Task: estimate the rev-vdW-DF2//r2SCAN+rVV10 result for the etch step (*Si)SiH2F + HF(g) + H2O(g) → *SiH + H2O(g) + SiH2F2(g) (HF breaking the last Si-Si back bond, with H2O as the proton's relay) on (111)-oriented silicon in which every top surface atom carries one H atom (simulation cell of 1.15 nm²) (remark: not checked against measurements).
Answer: coadsorption energy E_coads of both reactant molecules (negative = bound) -0.77 eV, overall reaction energy (isolated reactants to isolated products) -1.15 eV, reaction energy from separated reactants to adsorbed products -1.53 eV and total desorption energy of the two gaseous products 0.38 eV

Q: What does r2SCAN+rVV10 give for the etch step *GaF2 + *N + HF(g) + H2O(g) → *GaF2-F + *N-H + H2O(g) (HF splitting its H-F bond over GaF2 and N, with H2O as the proton's relay) on GaN(0001), with three F for every four top Ga atoms (surface area of 1.05 nm² per cell) (remark: not checked against measurements; the polar slab has an unscreened field)?
A: The coadsorption energy of the two molecules before reaction (negative = bound) is -3.26 eV.

Q: What does HSE06-D3(BJ)//r2SCAN+rVV10 with a ωB97M-V cluster correction give for the etch step (*O)SiF3 + HF(g) + H2O(g) → *OH + H2O(g) + SiF4(g) (HF breaking the last Si-O back bond, with H2O as the proton's relay; once the site has reacted with 2 HF) on α-cristobalite SiO₂(101) with a surface fluorine density of 4.9 nm⁻² (simulation cell of 1.63 nm²) (remark: not checked against measurements)?
A: The coadsorption energy E_coads of both reactant molecules (negative = bound) is -0.98 eV, the overall reaction energy (isolated reactants to isolated products) is -0.12 eV, the reaction energy from separated reactants to adsorbed products is -0.99 eV and the total desorption energy of the two gaseous products is 0.88 eV.

Q: What does RPBE//r2SCAN+rVV10 give for the etch step (*N)2(*NH)TiF + HF(g) + H2O(g) → (*N)2TiF2···*NH2 + H2O(g) (HF adding across the Ti-N back bond (to *NH), with H2O as the proton's relay; Ti in place of the reacting Si atom) on NH₂/NH-terminated β-Si₃N₄(0001) (6.0 NH₂/nm², 6.0 NH/nm²) (simulation cell of 1.50 nm²) (remark: not checked against measurements)?
A: The coadsorption energy E_coads of both reactant molecules (negative = bound) is -0.73 eV, the overall reaction energy (isolated reactants to isolated products) is -0.35 eV, the reaction energy from separated reactants to adsorbed products is 0.10 eV and the desorption energy E_des of the volatile product is -0.45 eV.

Q: What does r2SCAN+rVV10 give for the etch step *In + *PH + HF(g) + HF(g) → *In-F + *PH-H + HF(g) (HF splitting its H-F bond over In and PH, with a second HF as the proton's relay) on InP(100)-(2×2), ending in P dimers with one H each (surface area of 1.39 nm² per cell) (remark: not checked against measurements)?
A: The coadsorption energy of the two molecules before reaction (negative = bound) is -1.05 eV, the overall reaction energy, separated reactants to separated products is -0.66 eV, the reaction energy from the separated reactants to the adsorbed products, before desorption is -1.21 eV and the desorption energy of the product molecule is 0.55 eV.

Q: What does r2SCAN+rVV10 give for the etch step (*Ge)2Ge(OH)2 + H2O(g) + H2O(g) → (*Ge)Ge(OH)3 + *GeH + H2O(g) (H2O breaking the Ge-Ge back bond, with a second H2O as the proton's relay; once the site has reacted with 1 H2O) on H-terminated Si₀.₅Ge₀.₅(100)-(2×1) surface with one H per dimer atom (surface area of 1.22 nm² per cell) (remark: not checked against measurements; one random arrangement of the alloy)?
A: The coadsorption energy of the two molecules before reaction (negative = bound) is -1.07 eV, the overall reaction energy, separated reactants to separated products is 0.28 eV, the E_rxn at the best site found, isolated reactants to isolated products is 0.15 eV, the reaction energy from the separated reactants to the adsorbed products, before desorption is -0.25 eV and the desorption energy of the product molecule is 0.54 eV.

Q: What does rev-vdW-DF2//r2SCAN+rVV10 give for the etch step *TiF2 + *O + HF(g) + HF(g) → *TiF2-F + *O-H + HF(g) (HF splitting its H-F bond over TiF2 and O, with a second HF as the proton's relay) on fluorine-covered rutile TiO₂(110) slab with 5.2 atop and 5.2 bridge-site F atoms per nm² (site with one Ti having initial d(Ti–O) = 1.86, 1.90, 1.90, 2.02 Å and d(Ti–F) = 1.97, 1.97 Å, cell area 1.15 nm²) (remark: not checked against measurements; sensitive to the slab's thickness; the surface is metastable, as it has a lower form)?
A: The coadsorption energy of the two molecules before reaction (negative = bound) is -0.54 eV, the overall reaction energy, separated reactants to separated products is 0.61 eV and the reaction energy from the separated reactants to the adsorbed products, before desorption is 0.32 eV.

Q: What does r2SCAN+rVV10 give for the etch step *Hf + *NH2 + HCl(g) + H2O(g) → *Hf-Cl + H2O(g) + NH3(g) (HCl turning NH2 into NH3, with H2O as the proton's relay) on aminated monoclinic HfO2(001), with 3.8 bridging NH2 and 3.8 bridging OH per nm² (1.06 nm² cell) (remark: not checked against measurements; the surface is metastable, as it has a lower form)?
A: The coadsorption energy of the two molecules before reaction (negative = bound) is -1.20 eV, the overall reaction energy, separated reactants to separated products is -0.20 eV, the E_rxn at the best site found, isolated reactants to isolated products is -0.58 eV and the reaction energy from the separated reactants to the adsorbed products, before desorption is -1.85 eV.

Q: What does r2SCAN+rVV10 give for the etch step *AlF + *N + HF(g) + HF(g) → *AlF-F + *N-H + HF(g) (HF splitting its H-F bond over AlF and N, with a second HF as the proton's relay) on AlN(101̄0) with all outermost Al and N atoms singly capped by F and H respectively (simulation cell of 0.93 nm²) (remark: not checked against measurements)?
A: The coadsorption energy E_coads of both reactant molecules (negative = bound) is -1.16 eV, the overall reaction energy (isolated reactants to isolated products) is -0.03 eV, the reaction energy from separated reactants to adsorbed products is -0.57 eV and the desorption energy E_des of the volatile product is 0.54 eV.

Q: What does HSE06-D3(BJ)//r2SCAN+rVV10 give for the etch step (*Ge)(*GeH)2GeH + H2O(g) + H2O(g) → (*Ge)(*GeH)2Ge(OH) + H2(g) + H2O(g) (H2O replacing H, with a second H2O as the proton's relay) on (110)-oriented germanium in which every top surface atom carries one H atom (simulation cell of 1.36 nm²) (remark: not checked against measurements)?
A: The coadsorption energy E_coads of both reactant molecules (negative = bound) is -0.50 eV, the overall reaction energy (isolated reactants to isolated products) is 0.09 eV, the reaction energy from separated reactants to adsorbed products is -0.32 eV and the total desorption energy of the two gaseous products is 0.41 eV.

Task: estimate the rev-vdW-DF2//r2SCAN+rVV10 result for the etch step *AlCl + *O + HF(g) + H2O(g) → *AlCl-F + *O-H + H2O(g) (HF splitting its H-F bond over AlCl and O, with H2O as the proton's relay) on chlorinated α-Al₂O₃(0001) (terminal Cl: 5.1 nm⁻², bridging OH: 5.1 nm⁻²) (simulation cell of 1.37 nm²) (remark: not checked against measurements).
Answer: coadsorption energy E_coads of both reactant molecules (negative = bound) -1.24 eV, overall reaction energy (isolated reactants to isolated products) -0.54 eV, reaction energy from separated reactants to adsorbed products -1.53 eV and desorption energy E_des of the volatile product 0.99 eV